Calculated properties

single Ga adatom on a MoS<sub>2</sub> monolayer by transition-state theory on r2SCAN+rVV10 (remark: this method missed its lab check on barriers; the program warned about an electronic state; may depend on the cell and k-mesh) -> rate constant k<sub>hop</sub>(25 °C) per path, easiest direction 7.6e+09 s⁻¹, rate constant k<sub>hop</sub>(100 °C) per path, easiest direction 2.9e+10 s⁻¹, rate constant k<sub>hop</sub>(250 °C) per path, easiest direction 1.3e+11 s⁻¹
Os_1 on clean RuAl(110) by transition-state theory on RPBE with rev-vdW-DF2's prefactor (remark: the same calculation in r2SCAN+rVV10 missed its lab check on barriers) -> rate constant k<sub>hop</sub>(25 °C) per path, easiest direction 5.2e-05 s⁻¹, rate constant k<sub>hop</sub>(100 °C) per path, easiest direction 0.11 s⁻¹, rate constant k<sub>hop</sub>(250 °C) per path, easiest direction 700 s⁻¹, rate constant k<sub>hop</sub>(400 °C) per path, easiest direction 90000 s⁻¹
Cl/Mg(0001) (single adatom) by transition-state theory on RPBE with r2SCAN+rVV10's prefactor (remark: the same calculation in r2SCAN+rVV10 missed its lab check on barriers) -> rate constant k<sub>hop</sub>(25 °C) per path, easiest direction 4.9e+10 s⁻¹, rate constant k<sub>hop</sub>(100 °C) per path, easiest direction 1.1e+11 s⁻¹
Sb/Ni(100) (single adatom) by transition-state theory on RPBE (remark: the same calculation in r2SCAN+rVV10 missed its lab check on barriers) -> rate constant k<sub>hop</sub>(25 °C) per path, easiest direction 1.2 s⁻¹, rate constant k<sub>hop</sub>(100 °C) per path, easiest direction 350 s⁻¹, rate constant k<sub>hop</sub>(250 °C) per path, easiest direction 230000 s⁻¹, rate constant k<sub>hop</sub>(400 °C) per path, easiest direction 8.5e+06 s⁻¹
atomic B on a single ZrS<sub>2</sub> sheet (1T polytype, isolated adatom) by transition-state theory on PBEsol with r2SCAN+rVV10's prefactor (remark: the same calculation in r2SCAN+rVV10 missed its lab check on barriers) -> rate constant k<sub>hop</sub>(25 °C) per path, easiest direction 0.019 s⁻¹, rate constant k<sub>hop</sub>(100 °C) per path, easiest direction 17 s⁻¹, rate constant k<sub>hop</sub>(250 °C) per path, easiest direction 41000 s⁻¹, rate constant k<sub>hop</sub>(400 °C) per path, easiest direction 3.1e+06 s⁻¹
adsorbed Co monomer on a pseudomorphic Ir double layer on Rh(111) by transition-state theory on r2SCAN+rVV10 with PBEsol's prefactor (remark: not checked against measurements; the program warned about an electronic state; the slab's magnetism may be an artefact; the added element's arrangement is assumed) -> rate constant k<sub>hop</sub>(25 °C) per path, easiest direction 1.8e+09 s⁻¹, rate constant k<sub>hop</sub>(100 °C) per path, easiest direction 8e+09 s⁻¹, rate constant k<sub>hop</sub>(250 °C) per path, easiest direction 4.5e+10 s⁻¹, rate constant k<sub>hop</sub>(400 °C) per path, easiest direction 1.2e+11 s⁻¹
single Pb adatom on a WSe<sub>2</sub> monolayer by transition-state theory on PBEsol with r2SCAN+rVV10's prefactor (remark: the same calculation in r2SCAN+rVV10 missed its lab check on barriers) -> rate constant k<sub>hop</sub>(25 °C) per path, easiest direction 2e+08 s⁻¹, rate constant k<sub>hop</sub>(100 °C) per path, easiest direction 8.8e+08 s⁻¹, rate constant k<sub>hop</sub>(250 °C) per path, easiest direction 4.9e+09 s⁻¹, rate constant k<sub>hop</sub>(400 °C) per path, easiest direction 1.3e+10 s⁻¹
isolated Co_ad on Cu(100) with a 1/4 ML O adlayer by transition-state theory on RPBE (remark: not checked against measurements; the search for paths was incomplete; the added element's arrangement is assumed; the prefactor is assumed, and may be tenfold off) -> rate constant k<sub>hop</sub>(25 °C) per path, easiest direction 9e-11 s⁻¹, rate constant k<sub>hop</sub>(100 °C) per path, easiest direction 4.4e-06 s⁻¹, rate constant k<sub>hop</sub>(250 °C) per path, easiest direction 1.1 s⁻¹, rate constant k<sub>hop</sub>(400 °C) per path, easiest direction 1100 s⁻¹
Ta/Co(0001) (single adatom, 1.5% biaxial tensile strain) by transition-state theory on r2SCAN+rVV10 with RPBE's prefactor (remark: not checked against measurements) -> rate constant k<sub>hop</sub>(25 °C) per path, easiest direction 6.4e+07 s⁻¹, rate constant k<sub>hop</sub>(100 °C) per path, easiest direction 5.2e+08 s⁻¹, rate constant k<sub>hop</sub>(250 °C) per path, easiest direction 5.6e+09 s⁻¹, rate constant k<sub>hop</sub>(400 °C) per path, easiest direction 2.1e+10 s⁻¹
a single Ta adatom on bare MgO(100) by transition-state theory on PBEsol with r2SCAN+rVV10's prefactor (remark: the same calculation in r2SCAN+rVV10 missed its lab check on barriers; functionals disagree on its spin) -> rate constant k<sub>hop</sub>(25 °C) per path, easiest direction 0.94 s⁻¹, rate constant k<sub>hop</sub>(100 °C) per path, easiest direction 260 s⁻¹, rate constant k<sub>hop</sub>(250 °C) per path, easiest direction 160000 s⁻¹, rate constant k<sub>hop</sub>(400 °C) per path, easiest direction 5.4e+06 s⁻¹
a single Ge adatom on Ti(0001) by transition-state theory on PBEsol (remark: the same calculation in r2SCAN+rVV10 missed its lab check on barriers; the program warned about an electronic state; the prefactor is assumed, and may be tenfold off; only a scale, as the barrier is under 3 kT) -> rate constant k<sub>hop</sub>(25 °C) per path, easiest direction 1.2e+12 s⁻¹, rate constant k<sub>hop</sub>(100 °C) per path, easiest direction 2e+12 s⁻¹, rate constant k<sub>hop</sub>(250 °C) per path, easiest direction 4.2e+12 s⁻¹, rate constant k<sub>hop</sub>(400 °C) per path, easiest direction 6.7e+12 s⁻¹
a single F adatom on monolayer 1T-SnS2 by transition-state theory on PBEsol (remark: the same calculation in r2SCAN+rVV10 missed its lab check on barriers; the prefactor is assumed, and may be tenfold off) -> rate constant k<sub>hop</sub>(25 °C) per path, easiest direction 300000 s⁻¹, rate constant k<sub>hop</sub>(100 °C) per path, easiest direction 1.1e+07 s⁻¹, rate constant k<sub>hop</sub>(250 °C) per path, easiest direction 7.3e+08 s⁻¹, rate constant k<sub>hop</sub>(400 °C) per path, easiest direction 8e+09 s⁻¹
a single Co adatom on Ag(110) by transition-state theory on RPBE with r2SCAN+rVV10's prefactor (remark: the same calculation in r2SCAN+rVV10 missed its lab check on barriers; the adatom is metastable, as it's lower once it enters or rearranges the surface) -> rate constant k<sub>hop</sub>(25 °C) per path, easiest direction 5.9e+07 s⁻¹, rate constant k<sub>hop</sub>(100 °C) per path, easiest direction 5e+08 s⁻¹, rate constant k<sub>hop</sub>(250 °C) per path, easiest direction 5.7e+09 s⁻¹, rate constant k<sub>hop</sub>(400 °C) per path, easiest direction 2.2e+10 s⁻¹
Cl/Re(0001) (single adatom) by transition-state theory on PBEsol with r2SCAN+rVV10's prefactor (remark: the same calculation in r2SCAN+rVV10 missed its lab check on barriers) -> rate constant k<sub>hop</sub>(25 °C) per path, easiest direction 4e+07 s⁻¹, rate constant k<sub>hop</sub>(100 °C) per path, easiest direction 4.2e+08 s⁻¹, rate constant k<sub>hop</sub>(250 °C) per path, easiest direction 6.2e+09 s⁻¹, rate constant k<sub>hop</sub>(400 °C) per path, easiest direction 2.8e+10 s⁻¹
a single Pt adatom on Nb(110) by transition-state theory on r2SCAN+rVV10 (remark: this method missed its lab check on barriers) -> rate constant k<sub>hop</sub>(25 °C) per path, easiest direction 390 s⁻¹, rate constant k<sub>hop</sub>(100 °C) per path, easiest direction 30000 s⁻¹, rate constant k<sub>hop</sub>(250 °C) per path, easiest direction 4.4e+06 s⁻¹, rate constant k<sub>hop</sub>(400 °C) per path, easiest direction 7e+07 s⁻¹
a single Ta adatom on bare WC(0001), ending in W by transition-state theory on rev-vdW-DF2 with r2SCAN+rVV10's prefactor (remark: the same calculation in r2SCAN+rVV10 missed its lab check on barriers) -> rate constant k<sub>hop</sub>(25 °C) per path, easiest direction 570000 s⁻¹, rate constant k<sub>hop</sub>(100 °C) per path, easiest direction 1.2e+07 s⁻¹, rate constant k<sub>hop</sub>(250 °C) per path, easiest direction 3.9e+08 s⁻¹, rate constant k<sub>hop</sub>(400 °C) per path, easiest direction 2.7e+09 s⁻¹
Ti/Mo(110) (single adatom, 3% biaxial compression) by transition-state theory on r2SCAN+rVV10 (remark: not checked against measurements) -> rate constant k<sub>hop</sub>(25 °C) per path, easiest direction 3.3e+06 s⁻¹, rate constant k<sub>hop</sub>(100 °C) per path, easiest direction 5.3e+07 s⁻¹, rate constant k<sub>hop</sub>(250 °C) per path, easiest direction 1.3e+09 s⁻¹, rate constant k<sub>hop</sub>(400 °C) per path, easiest direction 7.2e+09 s⁻¹
single adatom of W on the Pt(111) substrate capped with one pseudomorphic Ru layer by transition-state theory on PBEsol (remark: not checked against measurements; the adatom is metastable, as it's lower once it enters or rearranges the surface; the added element's arrangement is assumed; the prefactor is assumed, and may be tenfold off) -> rate constant k<sub>hop</sub>(25 °C) per path, easiest direction 58000 s⁻¹, rate constant k<sub>hop</sub>(100 °C) per path, easiest direction 3e+06 s⁻¹, rate constant k<sub>hop</sub>(250 °C) per path, easiest direction 2.9e+08 s⁻¹, rate constant k<sub>hop</sub>(400 °C) per path, easiest direction 3.9e+09 s⁻¹
a single Pb adatom on Ru(0001) by transition-state theory on RPBE with r2SCAN+rVV10's prefactor (remark: the same calculation in r2SCAN+rVV10 missed its lab check on barriers; only a scale, as the barrier is under 3 kT) -> rate constant k<sub>hop</sub>(25 °C) per path, easiest direction 2e+11 s⁻¹, rate constant k<sub>hop</sub>(100 °C) per path, easiest direction 2.6e+11 s⁻¹, rate constant k<sub>hop</sub>(250 °C) per path, easiest direction 3.6e+11 s⁻¹, rate constant k<sub>hop</sub>(400 °C) per path, easiest direction 4.2e+11 s⁻¹
Ni/W(110) (single adatom, 1.5% biaxial compression) by transition-state theory on PBEsol with r2SCAN+rVV10's prefactor (remark: not checked against measurements) -> rate constant k<sub>hop</sub>(25 °C) per path, easiest direction 2900 s⁻¹, rate constant k<sub>hop</sub>(100 °C) per path, easiest direction 160000 s⁻¹, rate constant k<sub>hop</sub>(250 °C) per path, easiest direction 1.5e+07 s⁻¹, rate constant k<sub>hop</sub>(400 °C) per path, easiest direction 1.8e+08 s⁻¹
a single Bi adatom on bare GaAs(110) by transition-state theory on rev-vdW-DF2 with r2SCAN+rVV10's prefactor (remark: the same calculation in r2SCAN+rVV10 missed its lab check on barriers) -> rate constant k<sub>hop</sub>(25 °C) per path, easiest direction 4.8e+06 s⁻¹, rate constant k<sub>hop</sub>(100 °C) per path, easiest direction 6.1e+07 s⁻¹, rate constant k<sub>hop</sub>(250 °C) per path, easiest direction 1.1e+09 s⁻¹, rate constant k<sub>hop</sub>(400 °C) per path, easiest direction 5.5e+09 s⁻¹
single iron adatom on 4H-SiC(0001) bearing one H on each top Si atom by transition-state theory on r2SCAN+rVV10 (remark: this method missed its lab check on barriers; the search for paths was incomplete; a saddle lies slightly off the traced path) -> rate constant k<sub>hop</sub>(25 °C) per path, easiest direction 1.3 s⁻¹, rate constant k<sub>hop</sub>(100 °C) per path, easiest direction 490 s⁻¹, rate constant k<sub>hop</sub>(250 °C) per path, easiest direction 410000 s⁻¹, rate constant k<sub>hop</sub>(400 °C) per path, easiest direction 1.7e+07 s⁻¹
single In adatom on Cl-terminated Si(111) (one Cl per surface Si atom) by transition-state theory on rev-vdW-DF2 with r2SCAN+rVV10's prefactor (remark: the same calculation in r2SCAN+rVV10 missed its lab check on barriers) -> rate constant k<sub>hop</sub>(25 °C) per path, easiest direction 1.6e+10 s⁻¹, rate constant k<sub>hop</sub>(100 °C) per path, easiest direction 4e+10 s⁻¹
a single O adatom on Zr(0001) by transition-state theory on r2SCAN+rVV10 with PBEsol's prefactor (remark: this method missed its lab check on barriers; the slab's magnetism may be an artefact) -> rate constant k<sub>hop</sub>(25 °C) per path, easiest direction 0.063 s⁻¹, rate constant k<sub>hop</sub>(100 °C) per path, easiest direction 43 s⁻¹, rate constant k<sub>hop</sub>(250 °C) per path, easiest direction 75000 s⁻¹, rate constant k<sub>hop</sub>(400 °C) per path, easiest direction 4.7e+06 s⁻¹
isolated Y adatom on the clean, Ti-terminated TiN(111) surface by transition-state theory on RPBE with rev-vdW-DF2's prefactor (remark: the same calculation in r2SCAN+rVV10 missed its lab check on barriers; the program warned about an electronic state; the slab's magnetism may be an artefact; only a scale, as the barrier is under 3 kT) -> rate constant k<sub>hop</sub>(25 °C) per path, easiest direction 8.8e+10 s⁻¹, rate constant k<sub>hop</sub>(100 °C) per path, easiest direction 1.4e+11 s⁻¹, rate constant k<sub>hop</sub>(250 °C) per path, easiest direction 2.5e+11 s⁻¹, rate constant k<sub>hop</sub>(400 °C) per path, easiest direction 3.4e+11 s⁻¹
single Ir adatom on graphene under 3% of biaxial tension by transition-state theory on PBEsol with r2SCAN+rVV10's prefactor (remark: the same calculation in r2SCAN+rVV10 missed its lab check on barriers) -> rate constant k<sub>hop</sub>(25 °C) per path, easiest direction 1.1e+09 s⁻¹, rate constant k<sub>hop</sub>(100 °C) per path, easiest direction 4.5e+09 s⁻¹, rate constant k<sub>hop</sub>(250 °C) per path, easiest direction 2.2e+10 s⁻¹, rate constant k<sub>hop</sub>(400 °C) per path, easiest direction 5.2e+10 s⁻¹
individual bismuth atom on a bare (0001)-oriented alpha-Al<sub>2</sub>O<sub>3</sub> substrate by transition-state theory on PBEsol with r2SCAN+rVV10's prefactor (remark: the same calculation in r2SCAN+rVV10 missed its lab check on barriers) -> rate constant k<sub>hop</sub>(25 °C) per path, easiest direction 180000 s⁻¹, rate constant k<sub>hop</sub>(100 °C) per path, easiest direction 4.2e+06 s⁻¹, rate constant k<sub>hop</sub>(250 °C) per path, easiest direction 1.5e+08 s⁻¹, rate constant k<sub>hop</sub>(400 °C) per path, easiest direction 1.1e+09 s⁻¹
Ge/Hf(0001) (single adatom) by transition-state theory on PBEsol (remark: the same calculation in r2SCAN+rVV10 missed its lab check on barriers) -> rate constant k<sub>hop</sub>(25 °C) per path, easiest direction 6.8e+08 s⁻¹, rate constant k<sub>hop</sub>(100 °C) per path, easiest direction 3.5e+09 s⁻¹, rate constant k<sub>hop</sub>(250 °C) per path, easiest direction 2.3e+10 s⁻¹, rate constant k<sub>hop</sub>(400 °C) per path, easiest direction 6.6e+10 s⁻¹
a single Zn adatom on Ir(100) by transition-state theory on r2SCAN+rVV10 (remark: this method missed its lab check on barriers) -> rate constant k<sub>hop</sub>(25 °C) per path, easiest direction 0.60 s⁻¹, rate constant k<sub>hop</sub>(100 °C) per path, easiest direction 230 s⁻¹, rate constant k<sub>hop</sub>(250 °C) per path, easiest direction 200000 s⁻¹, rate constant k<sub>hop</sub>(400 °C) per path, easiest direction 8.7e+06 s⁻¹
a single Ir adatom on Au(111) by transition-state theory on RPBE with r2SCAN+rVV10's prefactor (remark: the same calculation in r2SCAN+rVV10 missed its lab check on barriers; functionals disagree on its spin) -> rate constant k<sub>hop</sub>(25 °C) per path, easiest direction 2.3e+10 s⁻¹, rate constant k<sub>hop</sub>(100 °C) per path, easiest direction 5.7e+10 s⁻¹
lone chlorine adatom on a hexagonal BN monolayer by transition-state theory on HSE06//r2SCAN+rVV10 with r2SCAN+rVV10's prefactor (remark: the same calculation in r2SCAN+rVV10 missed its lab check on barriers) -> rate constant k<sub>hop</sub>(25 °C) per path, easiest direction 1e+08 s⁻¹, rate constant k<sub>hop</sub>(100 °C) per path, easiest direction 8e+08 s⁻¹, rate constant k<sub>hop</sub>(250 °C) per path, easiest direction 8.5e+09 s⁻¹, rate constant k<sub>hop</sub>(400 °C) per path, easiest direction 3.2e+10 s⁻¹
a single Cu adatom on Al(111) under 3% of biaxial tension by transition-state theory on PBEsol with r2SCAN+rVV10's prefactor (remark: not checked against measurements; only a scale, as the barrier is under 3 kT) -> rate constant k<sub>hop</sub>(25 °C) per path, easiest direction 2.2e+11 s⁻¹, rate constant k<sub>hop</sub>(100 °C) per path, easiest direction 3.7e+11 s⁻¹, rate constant k<sub>hop</sub>(250 °C) per path, easiest direction 6.6e+11 s⁻¹, rate constant k<sub>hop</sub>(400 °C) per path, easiest direction 9.1e+11 s⁻¹